[a mean-field microkinetic model on optB88-vdW//rev-vdW-DF2 (worse than guessing on published processes)] thermal ALD of TiSi on Si-terminated TiSi(210) (axes b < c < a) from TiCpCl3, then SiCl4, then H2, doses: 10 Pa for 2 s then 100 Pa for 10 s then 100 Pa for 10 s, with 5 s purges (remark: this model missed its lab check; the model has no sink for the precursor's carbon, so any that stays limits growth; some by-products' volatility is assumed; no growth of TiSi, with solid C favoured; that may be false, as this functional puts deposition too far uphill): net Si gain per ALD cycle at a substrate temperature of 300 °C = 0.00 atoms/nm², net Ti gain per ALD cycle at a substrate temperature of 300 °C = 0.00 atoms/nm²
[a mean-field microkinetic model on optB88-vdW//rev-vdW-DF2 (worse than guessing on published processes)] thermal ALD of TiSi2 on Si-terminated C49-TiSi2(021) (axes a < c < b) from Ti(CH3CH(CH3)O)4, then SiHCl3, then H2, doses: 10 Pa for 2 s then 100 Pa for 10 s then 100 Pa for 10 s, with 5 s purges (remark: this model missed its lab check; growth from the precursor alone may be false; the model has no sink for the precursor's carbon, so any that stays limits growth; some by-products' volatility is assumed; etching, with solid SiC favoured; that may be false, as this functional puts deposition too far uphill; etching may be this functional's error): net Si gain per ALD cycle at a substrate temperature of 400 °C = -0.59 atoms/nm², net Ti gain per ALD cycle at a substrate temperature of 400 °C = -0.30 atoms/nm²